DFT results

- hydroxylated (-111) face of monoclinic-phase HfO2 bearing 2.3 terminal and 2.3 bridging OH groups per square nanometer, N atom (bonded to H, C and Si, and to Hf of the surface; one of 2 alike) of intact adsorbed SiH2(NHtBu)2, surface concentration Γ = 0.76 nm⁻²: r²SCAN on r²SCAN+rVV10 geometries Bader charge on N in the ground state -1.45 e, Bader charge of N with the core hole (hole charge included) -1.33 e, ΔN_Bader of the adsorbate (core-hole state minus ground state, overestimates charge transfer) 0.23
- wurtzite GaN (space group #186), phosphorus atom occupying a gallium lattice site (PGa), charge +2, atom: N with 1 P at 1.69 Å and 3 Ga at 2.07 to 2.08 Å, 1.7 Å from the defect: DFT-r2SCAN ground-state Bader charge of N -1.83 e, change in N Bader charge relative to the perfect crystal -0.22 e
- a-SiO2 (4.1 OH/nm²), N atom (in C7H20NSi, which has no bond to the surface; bonded to H, 2 C and Si; donating an H bond to O) of reacted SiMe3(NEt2) (turned into C7H20NSi (with H from the slab, with no bond to the surface)), surface concentration Γ = 0.69 nm⁻²: r²SCAN on r²SCAN+rVV10 geometries (remark: one small patch, and a learned potential made the glass; the surface is metastable, as it has a lower form; other products may be lower) Bader charge on N in the ground state -1.44 e, Bader charge of N with the core hole (hole charge included) -1.30 e, ΔN_Bader of the adsorbate (core-hole state minus ground state, overestimates charge transfer) 0.10
- cubic BN, complex formed by an oxygen atom occupying a nitrogen lattice site and a boron vacancy (ON–VB), charge -2, atom: N with 3 B at 1.46 to 1.47 Å, 1.7 Å from the defect: DFT-r2SCAN ground-state Bader charge of N -2.20 e, change in N Bader charge relative to the perfect crystal -0.01 e
- W(110) (clean surface), N atom (in C8H24N4Ta; bonded to 2 C and Ta) of reacted Ta(NMe2)5 (split into C8H24N4Ta (on W) and C2H6N (on W)), surface concentration Γ = 0.88 nm⁻²: r²SCAN on r²SCAN+rVV10 geometries (remark: other products may be lower) Bader charge on N in the ground state -1.27 e
- beta-Si3N4, mercury atom occupying a silicon lattice site (HgSi), charge state -2: DFT-r2SCAN N Bader charge averaged over 3 atoms located 2.1 Å from the center of the defect -2.09 e, N Bader charge (one atom, 2.2 Å from the defect center) -2.11 e, Si Bader charge averaged over 4 atoms located 3.0 Å from the center of the defect 3.09 e, N Bader charge (one atom, 3.1 Å from the defect center) -2.31 e, Si Bader charge (one atom, 3.1 Å from the defect center) 3.08 e, Si Bader charge averaged over 3 atoms located 3.2 Å from the center of the defect 3.09 e
- clean CoSi2(111) surface with Si–Co–Si trilayer termination, N atom (in C2CoNO3; bonded to O and Co) of reacted Co(CO)3(NO) (split into C2CoNO3 (on Co and Si) and CO (on Co)), surface concentration Γ = 0.91 nm⁻²: r²SCAN on r²SCAN+rVV10 geometries (remark: other products may be lower) Bader charge on N in the ground state 0.25 e, Bader charge of N with the core hole (hole charge included) -0.33 e, ΔN_Bader of the adsorbate (core-hole state minus ground state, overestimates charge transfer) 0.96
- Al2O3(0001) (α phase, clean surface), N atom (bonded to C and W) of intact adsorbed W(NtBu)2(NMe2)2, surface concentration Γ = 0.73 nm⁻²: r²SCAN on r²SCAN+rVV10 geometries (remark: less sure, as electrons probably drifted into a level that the hole pulls down) Bader charge of N with the core hole (hole charge included) -1.03 e, ΔN_Bader of the adsorbate (core-hole state minus ground state, overestimates charge transfer) 0.28
- hydroxyl-covered monoclinic ZrO2(-111) with a bridging OH density of 4.5 × 10¹⁴ cm⁻², N atom (in C11H24HfN3; bonded to H, 2 C and Hf; donating an H bond to O) of reacted HfCp(NMe2)3 (turned into C11H24HfN3 (with H from the slab, on O)), surface concentration Γ = 0.75 nm⁻²: r²SCAN on r²SCAN+rVV10 geometries (remark: other products may be lower) Bader charge on N in the ground state -1.24 e, Bader charge of N with the core hole (hole charge included) -1.22 e, ΔN_Bader of the adsorbate (core-hole state minus ground state, overestimates charge transfer) 0.12
- clean RuAl(110) slab, N atom (bonded to 2 C and Si, and to Ru of the surface; one of 2 alike) of intact adsorbed SiH2(NMe2)2, surface concentration Γ = 1.00 nm⁻²: r²SCAN on r²SCAN+rVV10 geometries (remark: at best metastable, as a reacted form is lower) Bader charge on N in the ground state -1.36 e, Bader charge of N with the core hole (hole charge included) -1.27 e, ΔN_Bader of the adsorbate (core-hole state minus ground state, overestimates charge transfer) 0.61
- wurtzite AlN, molybdenum atom occupying an aluminum lattice site (MoAl), charge state +3: DFT-r2SCAN N Bader charge averaged over 4 atoms located 1.9 Å from the center of the defect -1.85 e, N Bader charge (one atom, 3.0 Å from the defect center) -2.38 e, Al Bader charge averaged over 3 atoms located 3.1 Å from the center of the defect 2.40 e, Al Bader charge averaged over 7 atoms located 3.2 Å from the center of the defect 2.40 e
- clean (100) facet of the cubic polymorph of TaN (distorted structure), N atom (in C6H15NSi; bonded to 2 C and Si, and to Ta of the surface) of reacted SiH3(NiPr2) (split into C6H16NSi (on N and Ta) and H (on Ta)), surface concentration Γ = 0.65 nm⁻²: r²SCAN on r²SCAN+rVV10 geometries (remark: the thin slab distorts; the surface is metastable, as it has a lower form; other products may be lower) Bader charge on N in the ground state -1.38 e, Bader charge of N with the core hole (hole charge included) -1.25 e, ΔN_Bader of the adsorbate (core-hole state minus ground state, overestimates charge transfer) 0.52
- Ru(0001), with a full layer of H in fcc hollows, N atom (in C10H31N5Ta, which has no bond to the surface; bonded to H, 2 C and Ta) of reacted Ta(NMe2)5 (turned into C10H31N5Ta (with H from the slab, with no bond to the surface)), coverage 0.99 per nm²: r²SCAN on r²SCAN+rVV10 geometries (remark: other products may be lower; the hole is probably overscreened in this small cell; a charge-transfer final state, so the main line may lie higher) Bader charge of N with the core hole (hole charge included) -1.21 e, ΔN_Bader of the adsorbate (core-hole state minus ground state, overestimates charge transfer) 0.57
- gaseous 1,1-dimethylhydrazine (Me2NNH2), N atom (bonded to N and 2 C), gas phase, single molecule: r²SCAN on r²SCAN+rVV10 geometries Bader charge on N in the ground state -0.75 e, Bader charge of N with the core hole (hole charge included) -0.82 e
- hexagonal La2O3 (space group #164), complex formed by a nitrogen atom occupying an oxygen lattice site and an interstitial hydrogen atom (N_O–H_i), charge 0, on the O site with 6 La at 2.73 Å, atom: N with 1 H at 1.02 Å, 6 La at 2.68 to 2.88 Å and 6 O at 3.11 to 3.18 Å, part of the defect: DFT-r2SCAN ground-state Bader charge of N -1.59 e
- Mo(110) (clean surface), N atom (bonded to C and N, and to Mo of the surface) of intact adsorbed 1,2,4-triazole, surface concentration Γ = 0.89 nm⁻²: r²SCAN on r²SCAN+rVV10 geometries Bader charge on N in the ground state -0.82 e, Bader charge of N with the core hole (hole charge included) -0.85 e, ΔN_Bader of the adsorbate (core-hole state minus ground state, overestimates charge transfer) 0.79
- Al (space group #225), interstitial nitrogen atom (N_i), supercell size: 108 sites: DFT-r2SCAN N Bader charge -2.46 e, shortest N-Al interatomic distance 1.86 angstrom, coordination number of N 4, relaxation volume 10.8 Å^3, isotropic part of the elastic dipole tensor 6.3 eV
- Zr (space group #194), nitrogen hopping between interstitial positions, rate-limiting transition state for 3D diffusion, N adjacent to 4 Zr: DFT-r2SCAN N Bader charge -1.77 e, Bader atomic volume of nitrogen 13.5 Å^3
- gaseous trisilylamine (SiH3(NSi2H6)), N atom (bonded to 3 Si), gas phase, single molecule: r²SCAN on r²SCAN+rVV10 geometries Bader charge on N in the ground state -2.32 e, Bader charge of N with the core hole (hole charge included) -1.73 e
- gaseous aminotrimethylsilane (SiMe3(NH2)), N atom (bonded to 2 H and Si), isolated molecule: r²SCAN on r²SCAN+rVV10 geometries Bader charge on N in the ground state -1.60 e, Bader charge of N with the core hole (hole charge included) -1.40 e
- Si(100)-(2×1), with one F on each dimer atom, N atom (bonded to 2 C, and to Si of the surface) of intact adsorbed pyridine, coverage 0.85 per nm²: r²SCAN on r²SCAN+rVV10 geometries (remark: at best metastable, as a reacted form is lower; less sure, as electrons probably drifted into a level that the hole pulls down) Bader charge of N with the core hole (hole charge included) -1.33 e, ΔN_Bader of the adsorbate (core-hole state minus ground state, overestimates charge transfer) 0.33
- clean TiN(100) slab, N atom (bonded to N and C, and to Ti of the surface) of intact adsorbed benzotriazole, surface concentration Γ = 0.86 nm⁻²: r²SCAN on r²SCAN+rVV10 geometries Bader charge on N in the ground state -0.79 e, Bader charge of N with the core hole (hole charge included) -0.90 e, ΔN_Bader of the adsorbate (core-hole state minus ground state, overestimates charge transfer) 0.95
- ZB GaAs, complex formed by arsenic on the gallium site and a nitrogen atom occupying an arsenic lattice site (AsGa–NAs), charge 0, atom: N with 3 Ga at 1.92 to 1.93 Å, part of the defect: DFT-r2SCAN ground-state Bader charge of N -1.34 e
- gaseous ethylenediamine, N atom (bonded to 2 H and C; N-C 1.47 Å), gas phase, single molecule: r²SCAN on r²SCAN+rVV10 geometries Bader charge on N in the ground state -1.18 e, Bader charge of N with the core hole (hole charge included) -1.20 e
- indium gallium zinc oxide InGaZnO4 (space group #10), interstitial nitrogen atom (N_i), Ga and Zn ordered in rows, charge +3, atom: N with 2 O at 1.26 to 1.29 Å and 1 In at 2.33 Å, part of the defect: DFT-r2SCAN ground-state Bader charge of N 0.53 e
- gaseous hydrogen cyanide (HCN), N atom (bonded to C), isolated molecule: r²SCAN on r²SCAN+rVV10 geometries Bader charge on N in the ground state -1.15 e, Bader charge of N with the core hole (hole charge included) -0.86 e